Calculated properties

At the PET-OMAD-S (machine-learned potential) level, HfN3TiZr (P-3m1) shows a lowest q = 0 optical phonon frequency ν_opt (minus sign if imaginary) of 74.33 1/cm.